{"formula": "hexagonal Ge3La5", "sg": "P6_3/mcm, #193", "xc": "r²SCAN+rVV10", "signed spin polarisation of the current (majority +, minority −) [%]": 0.0, "Fermi velocity (RMS average) [10⁵ m/s]": 2.34, "smallest principal plasma frequency [eV]": 1.64, "electron mean free path–resistivity product λρ_0 [10⁻¹⁶ Ω m²]": 40.8, "ρλ along the best axis [10⁻¹⁶ Ω m²]": 31.5, "resistivity scaling figure of merit ρ0 × λ (worst axis) [10⁻¹⁶ Ω m²]": 47.7}
{"formula": "trigonal C3Cl2Nb6P2", "sg": "P-3m1, #164", "xc": "r²SCAN+rVV10", "signed spin polarisation of the current (majority +, minority −) [%]": 0.0, "Fermi velocity (RMS average) [10⁵ m/s]": 4.70, "smallest principal plasma frequency [eV]": 0.89, "electron mean free path–resistivity product λρ_0 [10⁻¹⁶ Ω m²]": 16.3, "ρλ along the best axis [10⁻¹⁶ Ω m²]": 11.2, "resistivity scaling figure of merit ρ0 × λ (worst axis) [10⁻¹⁶ Ω m²]": 198.4}
{"formula": "tetragonal AsTeY", "sg": "I4/mmm, #139", "xc": "r²SCAN+rVV10", "signed spin polarisation of the current (majority +, minority −) [%]": 0.0}
{"formula": "CaHg2", "sg": "P6/mmm", "xc": "r2SCAN", "signed spin polarisation of the current (majority +, minority −) [%]": 0.0, "smallest principal plasma frequency [eV]": 4.70, "largest plasma energy ħω_p along any direction [eV]": 5.71, "electron mean free path–resistivity product λρ_0 [10⁻¹⁶ Ω m²]": 16.3, "ρλ along the best axis [10⁻¹⁶ Ω m²]": 14.0, "resistivity scaling figure of merit ρ0 × λ (worst axis) [10⁻¹⁶ Ω m²]": 17.7}
{"formula": "orthorhombic CoPTi", "sg": "Pnma, #62", "xc": "r2SCAN", "signed spin polarisation of the current (majority +, minority −) [%]": 0.0, "smallest principal plasma frequency [eV]": 0.95, "largest plasma energy ħω_p along any direction [eV]": 1.15, "electron mean free path–resistivity product λρ_0 [10⁻¹⁶ Ω m²]": 92.0, "ρλ along the best axis [10⁻¹⁶ Ω m²]": 76.7, "resistivity scaling figure of merit ρ0 × λ (worst axis) [10⁻¹⁶ Ω m²]": 103.6}
{"formula": "rhombohedral C3Sc3Zr", "sg": "R3c, #161", "xc": "r²SCAN+rVV10", "signed spin polarisation of the current (majority +, minority −) [%]": 0.0, "Fermi velocity (RMS average) [10⁵ m/s]": 2.14, "smallest principal plasma frequency [eV]": 2.19, "electron mean free path–resistivity product λρ_0 [10⁻¹⁶ Ω m²]": 22.0, "ρλ along the best axis [10⁻¹⁶ Ω m²]": 18.7, "resistivity scaling figure of merit ρ0 × λ (worst axis) [10⁻¹⁶ Ω m²]": 24.1}
{"formula": "monoclinic calcium diazenide (CaN2)", "sg": "C2/c, #15", "xc": "r²SCAN+rVV10", "signed spin polarisation of the current (majority +, minority −) [%]": 0.0}
{"formula": "Y2MoRuB4", "sg": "Pmn21", "xc": "PBE", "signed spin polarisation of the current (majority +, minority −) [%]": 0.0}
{"formula": "cubic AlAu2Mg", "sg": "Fm-3m, #225", "xc": "r2SCAN", "signed spin polarisation of the current (majority +, minority −) [%]": 0.0, "smallest principal plasma frequency [eV]": 8.71, "largest plasma energy ħω_p along any direction [eV]": 8.71, "electron mean free path–resistivity product λρ_0 [10⁻¹⁶ Ω m²]": 9.1, "ρλ along the best axis [10⁻¹⁶ Ω m²]": 9.1, "resistivity scaling figure of merit ρ0 × λ (worst axis) [10⁻¹⁶ Ω m²]": 9.1}
{"formula": "Ho3Ru2Ge3", "sg": "Cmcm", "xc": "r²SCAN+rVV10", "signed spin polarisation of the current (majority +, minority −) [%]": 0.0, "Fermi velocity (RMS average) [10⁵ m/s]": 3.07, "smallest principal plasma frequency [eV]": 1.84, "electron mean free path–resistivity product λρ_0 [10⁻¹⁶ Ω m²]": 32.9, "ρλ along the best axis [10⁻¹⁶ Ω m²]": 22.1, "resistivity scaling figure of merit ρ0 × λ (worst axis) [10⁻¹⁶ Ω m²]": 44.5}
{"formula": "orthorhombic Ca2CuZn", "sg": "Pmma, #51", "xc": "r²SCAN+rVV10", "signed spin polarisation of the current (majority +, minority −) [%]": 0.0, "Fermi velocity (RMS average) [10⁵ m/s]": 5.05, "smallest principal plasma frequency [eV]": 3.40, "electron mean free path–resistivity product λρ_0 [10⁻¹⁶ Ω m²]": 15.6, "ρλ along the best axis [10⁻¹⁶ Ω m²]": 11.3, "resistivity scaling figure of merit ρ0 × λ (worst axis) [10⁻¹⁶ Ω m²]": 23.4}
{"formula": "orthorhombic BePd3", "sg": "Pnma, #62", "xc": "r2SCAN", "signed spin polarisation of the current (majority +, minority −) [%]": 0.0, "smallest principal plasma frequency [eV]": 3.67, "largest plasma energy ħω_p along any direction [eV]": 4.02, "electron mean free path–resistivity product λρ_0 [10⁻¹⁶ Ω m²]": 17.0, "ρλ along the best axis [10⁻¹⁶ Ω m²]": 16.4, "resistivity scaling figure of merit ρ0 × λ (worst axis) [10⁻¹⁶ Ω m²]": 18.0}
{"formula": "Rh3InPb2", "sg": "P6/mmm", "xc": "r²SCAN+rVV10", "signed spin polarisation of the current (majority +, minority −) [%]": 0.0, "Fermi velocity (RMS average) [10⁵ m/s]": 5.53, "smallest principal plasma frequency [eV]": 2.71, "electron mean free path–resistivity product λρ_0 [10⁻¹⁶ Ω m²]": 15.3, "ρλ along the best axis [10⁻¹⁶ Ω m²]": 7.5, "resistivity scaling figure of merit ρ0 × λ (worst axis) [10⁻¹⁶ Ω m²]": 32.3}
{"formula": "orthorhombic LaRh2Si", "sg": "Cmcm, #63", "xc": "r2SCAN", "signed spin polarisation of the current (majority +, minority −) [%]": 0.0, "smallest principal plasma frequency [eV]": 2.45, "largest plasma energy ħω_p along any direction [eV]": 3.75, "electron mean free path–resistivity product λρ_0 [10⁻¹⁶ Ω m²]": 21.5, "ρλ along the best axis [10⁻¹⁶ Ω m²]": 16.2, "resistivity scaling figure of merit ρ0 × λ (worst axis) [10⁻¹⁶ Ω m²]": 33.5}
{"formula": "tetragonal BaBi2Pt2", "sg": "P4/nmm, #129", "xc": "r²SCAN+rVV10", "signed spin polarisation of the current (majority +, minority −) [%]": 0.0, "Fermi velocity (RMS average) [10⁵ m/s]": 5.17, "smallest principal plasma frequency [eV]": 1.98, "electron mean free path–resistivity product λρ_0 [10⁻¹⁶ Ω m²]": 18.3, "ρλ along the best axis [10⁻¹⁶ Ω m²]": 13.3, "resistivity scaling figure of merit ρ0 × λ (worst axis) [10⁻¹⁶ Ω m²]": 70.4}
{"formula": "cubic Cu3Sb4Zr3", "sg": "I-43d, #220", "xc": "r2SCAN", "signed spin polarisation of the current (majority +, minority −) [%]": 4, "smallest principal plasma frequency [eV]": 2.16, "largest plasma energy ħω_p along any direction [eV]": 2.16, "electron mean free path–resistivity product λρ_0 [10⁻¹⁶ Ω m²]": 25.5, "ρλ along the best axis [10⁻¹⁶ Ω m²]": 25.5, "resistivity scaling figure of merit ρ0 × λ (worst axis) [10⁻¹⁶ Ω m²]": 25.5}
{"formula": "hexagonal Ir3Y5", "sg": "P6_3/mcm, #193", "xc": "r²SCAN+rVV10", "signed spin polarisation of the current (majority +, minority −) [%]": 0.0, "Fermi velocity (RMS average) [10⁵ m/s]": 2.67, "smallest principal plasma frequency [eV]": 2.03, "electron mean free path–resistivity product λρ_0 [10⁻¹⁶ Ω m²]": 31.1, "ρλ along the best axis [10⁻¹⁶ Ω m²]": 25.1, "resistivity scaling figure of merit ρ0 × λ (worst axis) [10⁻¹⁶ Ω m²]": 35.3}
{"formula": "NaLaNi3As3O", "sg": "P4/nmm", "xc": "r2SCAN", "signed spin polarisation of the current (majority +, minority −) [%]": 0.0, "smallest principal plasma frequency [eV]": 0.22, "largest plasma energy ħω_p along any direction [eV]": 4.65, "electron mean free path–resistivity product λρ_0 [10⁻¹⁶ Ω m²]": 15.4, "ρλ along the best axis [10⁻¹⁶ Ω m²]": 10.3, "Fermi velocity (RMS average) [10⁵ m/s]": 4.29}
{"formula": "HfAl7", "sg": "P4/mmm", "xc": "r²SCAN+rVV10", "signed spin polarisation of the current (majority +, minority −) [%]": 0.0, "Fermi velocity (RMS average) [10⁵ m/s]": 7.36, "smallest principal plasma frequency [eV]": 4.35, "electron mean free path–resistivity product λρ_0 [10⁻¹⁶ Ω m²]": 12.3, "ρλ along the best axis [10⁻¹⁶ Ω m²]": 10.5, "resistivity scaling figure of merit ρ0 × λ (worst axis) [10⁻¹⁶ Ω m²]": 19.0}
{"formula": "orthorhombic BrCs3Ge2Pt2", "sg": "Cmcm, #63", "xc": "r²SCAN+rVV10", "signed spin polarisation of the current (majority +, minority −) [%]": 0.0, "Fermi velocity (RMS average) [10⁵ m/s]": 5.86, "smallest principal plasma frequency [eV]": 0.34, "electron mean free path–resistivity product λρ_0 [10⁻¹⁶ Ω m²]": 53.3, "ρλ along the best axis [10⁻¹⁶ Ω m²]": 18.4, "plasma frequency along the direction where it is highest [eV]": 4.16}
{"formula": "orthorhombic Al5GeNa", "sg": "Cmcm, #63", "xc": "r²SCAN+rVV10", "signed spin polarisation of the current (majority +, minority −) [%]": 0.0, "Fermi velocity (RMS average) [10⁵ m/s]": 11.24, "smallest principal plasma frequency [eV]": 0.76, "electron mean free path–resistivity product λρ_0 [10⁻¹⁶ Ω m²]": 12.4, "ρλ along the best axis [10⁻¹⁶ Ω m²]": 7.9, "resistivity scaling figure of merit ρ0 × λ (worst axis) [10⁻¹⁶ Ω m²]": 714.2}
{"formula": "KNb3S6", "sg": "P-3m1", "xc": "r2SCAN", "signed spin polarisation of the current (majority +, minority −) [%]": -25}
{"formula": "cubic C4ScTa3", "sg": "Pm-3m, #221", "xc": "r2SCAN", "signed spin polarisation of the current (majority +, minority −) [%]": 0.0, "smallest principal plasma frequency [eV]": 6.36, "largest plasma energy ħω_p along any direction [eV]": 6.36, "mean ρλ [10⁻¹⁶ Ω m²]": 10.3, "ρλ along the best axis [10⁻¹⁶ Ω m²]": 10.3, "resistivity scaling figure of merit ρ0 × λ (worst axis) [10⁻¹⁶ Ω m²]": 10.3}
{"formula": "trigonal C3GaHfNb3", "sg": "P3m1, #156", "xc": "r2SCAN", "signed spin polarisation of the current (majority +, minority −) [%]": 0.0}
{"formula": "orthorhombic AuITe2", "sg": "Pmma, #51", "xc": "r²SCAN+rVV10", "signed spin polarisation of the current (majority +, minority −) [%]": 0.0, "Fermi velocity (RMS average) [10⁵ m/s]": 4.45, "smallest principal plasma frequency [eV]": 1.27, "electron mean free path–resistivity product λρ_0 [10⁻¹⁶ Ω m²]": 122.9, "ρλ along the best axis [10⁻¹⁶ Ω m²]": 112.1, "resistivity scaling figure of merit ρ0 × λ (worst axis) [10⁻¹⁶ Ω m²]": 146.4}
{"formula": "Ti2AlC MAX phase", "sg": "P63/mmc", "xc": "r2SCAN", "signed spin polarisation of the current (majority +, minority −) [%]": 0.0, "smallest principal plasma frequency [eV]": 2.23, "largest plasma energy ħω_p along any direction [eV]": 4.57, "electron mean free path–resistivity product λρ_0 [10⁻¹⁶ Ω m²]": 16.7, "ρλ along the best axis [10⁻¹⁶ Ω m²]": 12.4, "resistivity scaling figure of merit ρ0 × λ (worst axis) [10⁻¹⁶ Ω m²]": 53.4}
{"formula": "orthorhombic CaHPd10Sr", "sg": "Cmmm, #65", "xc": "r²SCAN+rVV10", "signed spin polarisation of the current (majority +, minority −) [%]": 0.0, "Fermi velocity (RMS average) [10⁵ m/s]": 3.19, "smallest principal plasma frequency [eV]": 3.29, "electron mean free path–resistivity product λρ_0 [10⁻¹⁶ Ω m²]": 12.7, "ρλ along the best axis [10⁻¹⁶ Ω m²]": 9.3, "resistivity scaling figure of merit ρ0 × λ (worst axis) [10⁻¹⁶ Ω m²]": 17.0}
{"formula": "Y2Sc3Pt2", "sg": "C2/c", "xc": "r2SCAN", "signed spin polarisation of the current (majority +, minority −) [%]": 0.0, "smallest principal plasma frequency [eV]": 1.72, "largest plasma energy ħω_p along any direction [eV]": 2.06, "electron mean free path–resistivity product λρ_0 [10⁻¹⁶ Ω m²]": 24.5, "ρλ along the best axis [10⁻¹⁶ Ω m²]": 21.7, "resistivity scaling figure of merit ρ0 × λ (worst axis) [10⁻¹⁶ Ω m²]": 29.3}
{"formula": "tetragonal LuTe5", "sg": "P4/nmm, #129", "xc": "r²SCAN+rVV10", "signed spin polarisation of the current (majority +, minority −) [%]": 0.0, "Fermi velocity (RMS average) [10⁵ m/s]": 12.57, "smallest principal plasma frequency [eV]": 0.53, "electron mean free path–resistivity product λρ_0 [10⁻¹⁶ Ω m²]": 14.5, "ρλ along the best axis [10⁻¹⁶ Ω m²]": 9.7, "largest plasma energy ħω_p along any direction [eV]": 8.50}
{"formula": "tetragonal AsSeTh", "sg": "P4/nmm, #129", "xc": "r²SCAN+rVV10", "signed spin polarisation of the current (majority +, minority −) [%]": 0.0, "Fermi velocity (RMS average) [10⁵ m/s]": 8.49, "smallest principal plasma frequency [eV]": 1.28, "electron mean free path–resistivity product λρ_0 [10⁻¹⁶ Ω m²]": 19.0, "ρλ along the best axis [10⁻¹⁶ Ω m²]": 13.4, "resistivity scaling figure of merit ρ0 × λ (worst axis) [10⁻¹⁶ Ω m²]": 110.4}
{"formula": "CNb2S MAX phase", "xc": "r2SCAN", "signed spin polarisation of the current (majority +, minority −) [%]": 0.0, "smallest principal plasma frequency [eV]": 2.95, "largest plasma energy ħω_p along any direction [eV]": 5.74, "electron mean free path–resistivity product λρ_0 [10⁻¹⁶ Ω m²]": 11.7, "ρλ along the best axis [10⁻¹⁶ Ω m²]": 9.1, "resistivity scaling figure of merit ρ0 × λ (worst axis) [10⁻¹⁶ Ω m²]": 27.9}
{"formula": "Y5Pt2", "sg": "C2/c", "xc": "r2SCAN", "signed spin polarisation of the current (majority +, minority −) [%]": 0.0, "smallest principal plasma frequency [eV]": 1.82, "largest plasma energy ħω_p along any direction [eV]": 2.02, "electron mean free path–resistivity product λρ_0 [10⁻¹⁶ Ω m²]": 27.6, "ρλ along the best axis [10⁻¹⁶ Ω m²]": 24.6, "resistivity scaling figure of merit ρ0 × λ (worst axis) [10⁻¹⁶ Ω m²]": 29.6}